DFT results

formula & case & method & remark & ¹⁷O quadrupole coupling constant (C_Q) [MHz] & electric field gradient asymmetry parameter \\
\hline
am-InGaZnO$_4$ & O atom (bonded to 1 In, 1 Ga and 2 Zn; 2.90 Å from the defect) at an O vacancy holding one H (charge -1; as H on metal; the missing O was bonded to 1 Ga and 2 Zn; nearest metals Ga at 1.7 Å, Zn at 1.9 Å, Zn at 2.1 Å, Ga at 3.2 Å and Ga at 3.6 Å) & r²SCAN & such values missed their lab check; a learned potential made the glass; it may ionize in a larger cell; metals trap two of the electrons, and in HSE06 such forms are almost never as stable as charge +1 & -2.68 & 0.81 \\